Calculated properties

[MACE-MPA-0+D3(BJ) (machine-learned potential)] Hf3N4 (space group C2/m), Lu substituting for Hf (site 2 of 2), 1 in 12: substitution energy = 1.26 eV
[PBEsol] Pb2O3 (space group P21/c), (001) surface, 3.6 Å film: EA = 4.60 eV